Calculated properties

With PBEsol, we obtain for the band of the Hf-N stretch of N bonded to two C and Hf (mixed with the rock of CH3 bonded to C; skeletal bend at N bonded to two C and Hf; 3 modes per cell) at the reacting site after the step Si-H* + Hf(NEtMe)4 → Si-Hf(NEtMe)3* + HNEtMe on Si(100)-(2×1), with one H on each dimer atom (1.2 nm² cell) (remark: not checked against measurements; the product may have lower forms; rough, from few k-points) an IR intensity per cell summed over both in-plane directions of 110 km/mol.

With PBE0-D3(BJ), we obtain for gaseous SiMe4 a d_Si-C (central atom-ligand bond) of 1.875 Å, an intrinsic atomic orbital (IAO) charge of the central Si atom of 1.20 e and a q(Si) of the central atom from Bader analysis of 2.85 e.

Calculations on Sb replacing Si in sinoite (disilicon dinitride oxide) (charge -1, atom: O with 1 Si at 1.63 Å and 1 Sb at 2.07 Å, 2.1 Å from the defect) with PBEsol ΔSCF on r2SCAN geometries (remark: such values missed their lab check) yield a ΔBE(O 1s) vs. defect-free bulk of -2.67 eV.

Calculations on the reaction MoO2Br2(g) + 3/2 HCHO(g) → Mo(s) + 3/2 CO2(g) + 2 HBr(g) + 1/2 H2O(g) with r2SCAN+rVV10//rev-vdW-DF2 (remark: this method missed its lab check, putting depositions too far uphill) yield a reaction energy without zero-point or thermal corrections of 0.03 eV, a ΔG at 200 °C with each gas at 1 bar of -0.81 eV, a ΔG at 300 °C with each gas at 1 bar of -0.97 eV and a ΔG at 400 °C with each gas at 1 bar of -1.13 eV.

Calculations on the gas-phase reaction [ZnI2]2 → 2 ZnI2 with a collision-limit estimate on ωB97M(2)//PBE0-D3(BJ) (remark: not checked against measurements) yield a log10 of an upper bound on the high-pressure rate constant in s⁻¹ at 200 °C of 8.1, a log10 of an upper bound on the high-pressure rate constant in s⁻¹ at 300 °C of 9.6 and a log10 of an upper bound on the high-pressure rate constant in s⁻¹ at 400 °C of 10.6.

With r2SCAN + T-matrix and Boltzmann transport, we obtain for F replacing O in α-gallium(III) oxide in R-3c (charge state +1, free-carrier scattering neglected, directionally averaged) (remark: this method missed its lab check on dopants that give free carriers; the defect's scattering is probably a little low) a κL at room temperature with 1 × 10¹⁷ defects/cm³ of 16.3 W/(m·K), a κ_lat(300 K) at a defect concentration of 1×10¹⁸ cm⁻³ of 16.3 W/(m·K), a lattice thermal conductivity (LTC) with 1 × 10^19 defects/cm^3 at room temperature of 16.3 W/(m·K), a phononic thermal conductivity at room temperature with 1 × 10²⁰ defects per cubic centimeter of 15.8 W/(m·K) and a 300 K lattice thermal conductivity at a defect density of 1E21 cm-3 of 13.0 W/(m·K).

With LAK ΔSCF on r2SCAN geometries, we obtain for an O atom (neighbours Zn at 2.01 Å (which has 4 O), In at 2.13 Å (5 O), In at 2.15 Å (5 O), Zn at 2.16 Å (4 O); 2.31 Å from the defect) at an O vacancy (charge +2; the missing O was bonded to 2 In, 1 Ga and 1 Zn; nearest metals In at 2.3 Å, In at 2.3 Å, Zn at 2.5 Å, Ga at 2.9 Å and In at 3.3 Å) in amorphous In-Ga-Zn oxide (In:Ga:Zn = 5:1:3) (remark: not checked against measurements; a learned potential made the glass; the structure isn't a minimum in HSE06; includes a lasting rearrangement of the glass; without the cell's charged background, about 0.2 eV higher per unit of positive charge) an O 1s chemical shift in binding energy, referenced to the average of all O sites in the defect-free film of 0.08 eV.

With ωB97M-V//r2SCAN+rVV10, we obtain for the reaction [C4H9O3P]H* + MoO2Cl2 → [C4H9O3P]MoO2Cl* + HCl at a full inhibitor layer of butylphosphonic acid (bound by BuPO3H2 + OH* → PC4H10O3* + H2O; 3.3 per nm²) on non-crystalline HfO2 with 6.7 surface OH groups per square nanometer (1.19 nm² surface unit cell) (remark: not checked against measurements; an unconfirmed saddle; one patch of a glass that a learned potential made) an ETS − E(separated reactants) of -0.09 eV and a reaction barrier from the adsorbed state of 0.75 eV.

With PBE0-D3(BJ)//ωB97X-D3(BJ), we obtain for the gas-phase dissociative ionization e⁻ + GaH2(OSiMe3) → GaH2 + OSiMe3⁺ (rearranged) + 2 e⁻ (remark: not checked against measurements) a thermodynamic threshold (T = 0 K) of 10.61 eV.

Calculations on the bcc Mo(110) / MnP-type NiSi(010) junction (lower crystal first, 12:3 ratio of surface cells, max. strain 1%, 22° between close-packed directions of adjacent crystals) with r2SCAN + Landauer transport (remark: this method missed its lab check on sharp joins of pure metals; an idealized interface) yield a resistance–area product (RA) of 1.94 fΩ m², a mean electron reflectivity seen from the lower Mo of 73.4 %, a R̄ for electrons incident from the upper NiSi of 44.8 % and an areal Landauer conductance of 0.3043 ×10¹⁵ S/m².

With harmonic transition-state theory on r2SCAN+rVV10//rev-vdW-DF2, we obtain for the elementary step RuO(OH)* + * → RuO* + OH* on Ru(0001) (remark: the same calculation in rev-vdW-DF2 missed its lab check on barriers) a log10(kf/s⁻¹) at 200 °C of 5.3, a log10(kf/s⁻¹) at 300 °C of 6.6, a log10(kf/s⁻¹) at 400 °C of 7.6 and a log₁₀(k_−1/s⁻¹), reverse step, per site with θ = 1 for each reacting adsorbate, T = 300 °C of 8.7.

Calculations on F-decorated O vacancy near the interface of amorphous Al2O3 on amorphous InGaZnO4 (within non-crystalline InGaZnO4, 6.6 Å from interface no. 2) with HISS (remark: one site in one model; shallow levels aren't counted) yield a most stable charge state over the full EF range of the a-InGaZnO4 bandgap of 1 e.

Calculations on [Fe(C2H2N3)(H2O)5]⁺ in aqueous solution (octahedral, quintet, ligand bound by 1 ring N; ligand, in any protonation state: 1,2,4-triazole) with ωB97M-V/SMD//B3LYP-D4 with no outer waters yield a Wiberg bond order of the Fe–N(ring) bond of 0.25, a lowest Fe–O(H2O) WBI of 0.14 and a WBI_max(Fe–OH₂) of 0.16.

Calculations on As-site O at the (111) ISF in InAs (indium(III) arsenide) in F-43m (net charge +1 e) with r2SCAN (VASP) yield a Bader charge on O at the site closest to the fault plane of -1.1 e, a closest oxygen–indium contact at the position nearest the plane of the fault of 2.367 Å, an off-center displacement of O at the site closest to the fault plane of 0.01 Å, a Q_Bader(O), far from the fault of -1.1 e, a shortest O–In bond length far from the fault of 2.360 Å and an off-center displacement of O far from the fault of 0.01 Å.

With r2SCAN-D4//PBE0-D3(BJ), we obtain for the gas-phase reaction TeH(NEtMe) → Te + HNEtMe (remark: not checked against measurements; the products need a change of spin) a one-step enthalpic barrier at 298 K of 120.6 kJ mol⁻¹.

Calculations on t-phase HfO2 (P42/nmc) with 6.25 cation % Al filled layer by layer into adjacent cation planes stacked along [010] of the polar phase and compensating vacancies at 1.56% of the O positions (unstrained Hf30Al2O63 supercell) with HSE06 on r2SCAN+rVV10 geometries (remark: the same calculation in r2SCAN+rVV10 missed its lab check) yield an energy above the polar orthorhombic phase (Pca2_1) of 15.4 meV per formula unit.